First-principles data

According to PBEsol ΔSCF on HSE06 geometries, a Si atom (bonded to 4 O at 1.60 to 1.67 Å; 2.3 Å from the defect's centre; 1.7 Å into the amorphous SiO2 from the interface) at interstitial H (charge +1; 1.4 Å into the amorphous SiO2 from the interface) in a stack of orthorhombic HfO2(100) on amorphous SiO2 (remark: atoms' shifts narrowly missed their lab check; one small model of the interface; the frozen core made Si's shifts 12% too large in test molecules) has a core-level Si 2p binding-energy shift (relative to the same atom without the defect) of 1.20 eV, an initial-state part of the Si 2p shift (relative to the same atom without the defect) of 1.13 eV and a final-state (screening) part of the Si 2p shift (relative to the same atom without the defect) of 0.07 eV.
At the HSE06 ΔSCF level, an added Si atom (bonded to 4 Si at 2.18 to 2.21 Å; 0.4 Å into the 4H-SiC from the interface at the C face (000-1) of 4H-SiC) at Si on C's site (charge 0; 0.4 Å into the 4H-SiC from the interface at the C face (000-1) of 4H-SiC) in a stack of SiO2 on the basal planes of 4H-SiC (remark: atoms' shifts narrowly missed their lab check; one small model of the interface; the frozen core made Si's shifts 12% too large in test molecules) shows a core-level Si 2p binding-energy shift (relative to the mean line inside the 4H-SiC without the defect) of -2.56 eV.
According to PBEsol ΔSCF on r²SCAN geometries, Si on Ga's site next to a vacancy of Ga in zinc-blende GaP in F-43m (charge -2, atom: Si with 4 P at 2.22 to 2.30 Å, part of the defect) (remark: such values missed their lab check; one k-point can split like atoms by about 0.3 eV; the frozen core may make Si's shifts 10 to 20% too large) has a core-level Si 2p binding-energy shift (relative to Si on Ga's site at charge +1) of -1.00 eV.
According to HSE06 ΔSCF on r²SCAN geometries, Tc on Si's site in 4H-SiC in P63mc (4H polytype, charge -1, on the Si site with 4 C at 1.89 to 1.90 Å, atom: Si with 4 C at 1.83 to 1.90 Å, 3.1 Å from the defect) (remark: such values missed their lab check; the frozen core may make Si's shifts 10 to 20% too large) has a core-level Si 2p binding-energy shift (relative to the same site in the perfect crystal) of -0.59 eV and a core-level Si 2p binding-energy shift (relative to the mean over Si's sites in the perfect crystal) of -0.61 eV.
At the HSE06 ΔSCF level, a Si atom (bonded to 3 Si at 2.35 to 2.36 Å; 0.0 Å from the defect's centre; 0.7 Å into the Si from the interface) at a Si dangling bond (backed by three Si, a centre of the Pb family) (charge -1; 0.7 Å into the Si from the interface) in a stack of SiO2/Si(111) interface (remark: atoms' shifts narrowly missed their lab check; one small model of the interface; the frozen core made Si's shifts 12% too large in test molecules) shows a core-level Si 2p binding-energy shift (relative to the same atom without the defect) of -1.48 eV.
At the PBEsol ΔSCF on HSE06 geometries level, a Si atom (bonded to 2 Si at 2.34 to 2.42 Å and 1 Ge at 2.42 Å; 2.0 Å from the defect's centre; 6.4 Å into the Si0.5Ge0.5 from the interface) at a Si vacancy (charge -2; 7.7 Å into the Si0.5Ge0.5 from the interface) in a stack of fully strained Si0.5Ge0.5 epilayer on (001)-oriented silicon (remark: atoms' shifts narrowly missed their lab check; one small model of the interface; not converged with the cell's size; the frozen core made Si's shifts 12% too large in test molecules) shows a core-level Si 2p binding-energy shift (relative to the same atom without the defect) of -0.80 eV, an initial-state part of the Si 2p shift (relative to the same atom without the defect) of -0.40 eV and a final-state (screening) part of the Si 2p shift (relative to the same atom without the defect) of -0.40 eV.
According to HSE06 ΔSCF, a Si atom (bonded to 4 N at 1.64 to 1.84 Å; 1.6 Å from the defect's centre; 3.9 Å into the amorphous Si3N4 from the interface) at an N dangling bond (backed by two Si) (charge -1; 4.4 Å into the amorphous Si3N4 from the interface) in a stack of SiO2 on Si3N4 (remark: atoms' shifts narrowly missed their lab check; one small model of the interface; the frozen core made Si's shifts 12% too large in test molecules) has a core-level Si 2p binding-energy shift (relative to the mean line inside the amorphous Si3N4 without the defect) of -0.99 eV.
At the r²SCAN ΔSCF on HSE06 geometries level, a Si atom (bonded to 1 O at 1.66 Å, 1 Ge at 2.32 Å and 2 Si at 2.32 to 2.61 Å; 1.4 Å from the defect's centre; 0.9 Å into the Si0.5Ge0.5 from the interface) at an O vacancy (charge 0; 0.4 Å into the Si0.5Ge0.5 from the interface) in a stack of SiO2 on (001)-oriented Si0.5Ge0.5 strained to match the silicon lattice (remark: atoms' shifts narrowly missed their lab check; one small model of the interface; the alloy is an ordered stand-in; the frozen core made Si's shifts 12% too large in test molecules) shows a core-level Si 2p binding-energy shift (relative to the same atom without the defect) of -0.62 eV.
According to r²SCAN ΔSCF on HSE06 geometries, a Si atom (bonded to 1 N at 1.87 Å and 3 Si at 2.42 to 2.45 Å; bonded to the added N; 1.8 Å into the Si from the interface) at a Si dangling bond (backed by three Si, a centre of the Pb family) with N in place of the Si (charge 0; 0.8 Å into the Si from the interface) in a stack of Si4O5N2/Si(001) interface (remark: atoms' shifts narrowly missed their lab check; one small model of the interface; the frozen core made Si's shifts 12% too large in test molecules) has a core-level Si 2p binding-energy shift (relative to the mean line inside the Si without the defect) of 1.03 eV.
At the HSE06 ΔSCF level, a Si atom (bonded to 2 Si at 2.31 to 2.35 Å and 1 Ge at 2.40 Å; 2.4 Å from the defect's centre; 1.7 Å into the Si0.75Ge0.25 from the Si0.75Ge0.25/SiO2 interface at the channel's upper face) at a Si vacancy with added 3 H (charge -1; 3.2 Å into the Si0.75Ge0.25 from the Si0.75Ge0.25/SiO2 interface at the channel's upper face) in a stack of HfO2/SiO2/Si0.75Ge0.25(001) (channel strained to Si) (remark: atoms' shifts narrowly missed their lab check; one small model of the interface; the alloy is an ordered stand-in; the frozen core made Si's shifts 12% too large in test molecules) shows a core-level Si 2p binding-energy shift (relative to the same atom without the defect) of -1.39 eV.
According to r²SCAN ΔSCF on HSE06 geometries, a Si atom (bonded to 1 O at 1.70 Å and 2 Si at 2.42 to 2.43 Å; 0.0 Å from the defect's centre; 0.1 Å into the Si from the Si/SiO2 interface at the channel's lower face) at a Si dangling bond (backed by two Si and one O) (charge -1; 0.1 Å into the Si from the Si/SiO2 interface at the channel's lower face) in a stack of ZrO2/SiO2 bilayer on (001) silicon (remark: atoms' shifts narrowly missed their lab check; one small model of the interface; the frozen core made Si's shifts 12% too large in test molecules) has a core-level Si 2p binding-energy shift (relative to the same atom without the defect) of -1.60 eV.
According to r²SCAN ΔSCF on HSE06 geometries, a Si atom (bonded to 2 Si at 2.35 Å and 1 Ge at 2.55 Å; 2.0 Å from the defect's centre; 7.9 Å into the Si0.75Ge0.25 from the interface) at a Si vacancy (charge 0; 8.9 Å into the Si0.75Ge0.25 from the interface) in a stack of SiO2 on (001)-oriented Si0.75Ge0.25 strained to match the silicon lattice (remark: atoms' shifts narrowly missed their lab check; one small model of the interface; the alloy is an ordered stand-in; the frozen core made Si's shifts 12% too large in test molecules; not converged with the cell's size) has a core-level Si 2p binding-energy shift (relative to the same atom without the defect) of -0.10 eV.
According to PBEsol ΔSCF on HSE06 geometries, a Si atom (bonded to 1 H at 1.42 Å and 3 N at 1.75 to 1.78 Å; bonded to the added H; 5.7 Å into the amorphous Si3N4 from the interface at the metal face (0001) of Al0.25Ga0.75N) at interstitial H (charge -1; 5.4 Å into the amorphous Si3N4 from the interface at the N face (000-1) of Al0.25Ga0.75N) in a stack of Al0.25Ga0.75N capped with Si3N4 on its polar surfaces (remark: atoms' shifts narrowly missed their lab check; one small model of the interface; includes a wider rearrangement of the stack; the frozen core made Si's shifts 12% too large in test molecules) has a core-level Si 2p binding-energy shift (relative to the same atom without the defect) of -1.28 eV, an initial-state part of the Si 2p shift (relative to the same atom without the defect) of -1.35 eV and a final-state (screening) part of the Si 2p shift (relative to the same atom without the defect) of 0.07 eV.
According to r²SCAN ΔSCF on HSE06 geometries, a Si atom (bonded to 1 H at 1.47 Å and 3 O at 1.62 to 1.63 Å; bonded to the added H; 2.6 Å into the amorphous SiO2 from the interface) at interstitial H (charge -1; 3.8 Å into the amorphous SiO2 from the interface) in a stack of amorphous Al2O3 film on amorphous SiO2 (remark: atoms' shifts narrowly missed their lab check; one small model of the interface; atoms move off their sites; the frozen core made Si's shifts 12% too large in test molecules) has a core-level Si 2p binding-energy shift (relative to the same atom without the defect) of -1.49 eV.
At the PBEsol ΔSCF on HSE06 geometries level, a Si atom (bonded to 4 O at 1.61 to 1.64 Å; 3.5 Å from the defect's centre; 2.4 Å into the amorphous SiO2 from the interface) at interstitial H (charge +1; 2.0 Å into the amorphous SiO2 from the interface) in a stack of amorphous ZrO2 film on amorphous SiO2 (remark: atoms' shifts narrowly missed their lab check; one small model of the interface; the frozen core made Si's shifts 12% too large in test molecules) shows a core-level Si 2p binding-energy shift (relative to the mean line inside the amorphous SiO2 without the defect) of -0.06 eV, an initial-state part of the Si 2p shift (relative to the mean line inside the amorphous SiO2 without the defect) of 0.19 eV and a final-state (screening) part of the Si 2p shift (relative to the mean line inside the amorphous SiO2 without the defect) of -0.25 eV.
At the r²SCAN ΔSCF on HSE06 geometries level, an added Si atom (bonded to 3 N at 1.89 to 1.95 Å; 0.5 Å into the Al0.25Ga0.75N from the interface at the metal face (0001) of Al0.25Ga0.75N) at a Ga dangling bond (backed by three N) with Si in place of the Ga (charge 0; 0.5 Å into the Al0.25Ga0.75N from the interface at the metal face (0001) of Al0.25Ga0.75N) in a stack of Al0.25Ga0.75N capped with SiO2 on its polar surfaces (remark: atoms' shifts narrowly missed their lab check; one small model of the interface; the frozen core made Si's shifts 12% too large in test molecules; includes this model's interface dipole) shows a core-level Si 2p binding-energy shift (relative to the mean line inside the amorphous SiO2 without the defect) of -2.57 eV.
According to LAK ΔSCF on r²SCAN geometries, a Si atom (bonded to 4 O at 1.57 to 1.67 Å; 3.0 Å from the defect's centre; 4.5 Å into the amorphous SiO2 from the electrode's outer plane) at Mg on Si's site (3.2 Å into the amorphous SiO2 from the electrode's outer plane) in a stack of Mo(110)/a-SiO2/Mo(110) (+1.8 O/nm²) (remark: atoms' shifts narrowly missed their lab check; one small model of the interface; the stack has a lower, rebuilt form; includes a wider rearrangement of the stack; the shift's zero is unsure by a few tenths of an eV; the frozen core made Si's shifts 12% too large in test molecules) has a core-level Si 2p binding-energy shift (relative to the mean line 3 to 5.5 Å from the metal in the amorphous SiO2 without the defect) of -0.57 eV.
At the r²SCAN ΔSCF level, the (Si_Zr–Mg_Zr) defect complex in monoclinic O2Zr (charge -2, atom: Si with 4 O at 1.64 to 1.73 Å and 1 Mg at 2.87 Å, part of the defect) (remark: such values missed their lab check; the frozen core may make Si's shifts 10 to 20% too large) shows a core-level Si 2p binding-energy shift (relative to Si on Zr's site at charge 0) of -0.66 eV, an initial-state part of the Si 2p shift (relative to Si on Zr's site at charge 0) of -0.70 eV and a final-state (screening) part of the Si 2p shift (relative to Si on Zr's site at charge 0) of 0.04 eV.
At the PBEsol ΔSCF on HSE06 geometries level, a Si atom (bonded to 2 O at 1.65 to 1.74 Å, 1 Hf at 2.60 Å and 1 Zr at 2.76 Å; 1.0 Å from the defect's centre; 0.1 Å into the amorphous SiO2 from the interface) at an O vacancy (charge -2; 0.4 Å into the orthorhombic Hf0.5Zr0.5O2 from the interface) in a stack of o-Hf0.5Zr0.5O2(100) on a-SiO2 (remark: atoms' shifts narrowly missed their lab check; one small model of the interface; the alloy is an ordered stand-in; the frozen core made Si's shifts 12% too large in test molecules) shows a core-level Si 2p binding-energy shift (relative to the mean line inside the amorphous SiO2 without the defect) of -3.92 eV, an initial-state part of the Si 2p shift (relative to the mean line inside the amorphous SiO2 without the defect) of -2.40 eV and a final-state (screening) part of the Si 2p shift (relative to the mean line inside the amorphous SiO2 without the defect) of -1.52 eV.
At the r²SCAN ΔSCF level, the (Y_Al–Si_Al) defect complex in 2H-AlN (charge +1, atom: Si with 4 N at 1.73 to 1.79 Å, part of the defect) (remark: such values missed their lab check; the frozen core may make Si's shifts 10 to 20% too large) shows a core-level Si 2p binding-energy shift (relative to Si on Al's site at charge +1) of -0.15 eV, an initial-state part of the Si 2p shift (relative to Si on Al's site at charge +1) of -0.15 eV and a final-state (screening) part of the Si 2p shift (relative to Si on Al's site at charge +1) of 0.00 eV.
According to HSE06 ΔSCF, a Si atom (bonded to 1 H at 1.48 Å and 3 O at 1.62 to 1.64 Å; bonded to the added H; 0.8 Å into the amorphous SiO2 from the interface) at an O vacancy with added H (charge +1; 0.1 Å into the amorphous SiO2 from the interface) in a stack of model 2 of the amorphous SiO2/amorphous InGaZnO4 heterostructure (remark: atoms' shifts narrowly missed their lab check; one small model of the interface; includes a wider rearrangement of the stack; the frozen core made Si's shifts 12% too large in test molecules) has a core-level Si 2p binding-energy shift (relative to the same atom without the defect) of -0.07 eV.
At the PBEsol ΔSCF on r²SCAN geometries level, the (Si_Al–Ga_Al) defect complex in alpha-Al2O3 in R-3c (charge +1, atom: Si with 6 O at 1.75 to 1.88 Å, part of the defect) (remark: such values missed their lab check; the frozen core may make Si's shifts 10 to 20% too large) shows a core-level Si 2p binding-energy shift (relative to Si on Al's site at charge +1) of -0.06 eV.
At the HSE06 ΔSCF on r²SCAN geometries level, Si on Ga's site next to Zn on Ga's site in CuAu-I ordered InGaAs2 in P-4m2 (In and Ga in alternate (001) planes (the real alloy is mostly random), charge 0, atom: Si with 4 As at 2.37 to 2.41 Å, part of the defect) (remark: such values missed their lab check; one k-point can split like atoms by about 0.3 eV; the frozen core may make Si's shifts 10 to 20% too large) shows a core-level Si 2p binding-energy shift (relative to Si on Ga's site at charge +1) of -0.27 eV.